Calculated properties

[DFT (LDA)] As₂S₃ (P1̄), freestanding sheet, N = 2 layers: electron effective mass = 1.35 electron masses
[PET-OMAD-S (machine-learned potential)] Si3Ge2Sn (P3m1), (11-20) surface, 4.0 Å film, hydrogen-capped: surface energy relative to the bulk and H2 molecules = 0.189 J/m²
[DFT-PBE] Mg₂HgZn₂Te₅ (Cm): lattice constant a = 7.843 Å, lattice constant b = 4.529 Å, lattice constant c = 18.72 Å
[DFT-r2SCAN] NiAl, (001) surface slab, roughly 10 angstroms thick, using the ordered phase's crystallographic axes: density of states within about 0.2 eV of the Fermi level = 0.547 states/eV per atom
[vdW-DF-C09] GeSb₂Se₂Te₂ (R3m), freestanding sheet, layer count 1 (remark: doubtful): ionization energy = 5.0 eV
[DFT-PBEsol] TaWMoN₃ (P3m1), Cl on the N site (ClN) (next to 3 Mo and 3 W), 1 in every 12 substituted: density of states within about 0.4 eV of the Fermi level = 0.345 states/eV per atom
[DFT (LDA)] 2H-AlP: volume = 20 Å³ per atom
[DFT (LDA)] GeBi2Te4 (R3m), sheet, 2 layers: cleavage energy = 0.4 J/m²